DFT results

Crystal  Case  Theory  Remark  Result
HfSSe  Bi on the Hf site in a sheet, 14.3% Bi  HSEsol  -  calculated largest energy gap near the Fermi level 1.878 eV; calculated gap between the highest occupied and lowest unoccupied levels 0.000 eV
MnP-type WP  (100) slab, 11.5 Å film  PBE+rVV10L  doubtful: it includes the strain energy of another functional's geometry  specific surface energy 2.58 J m-2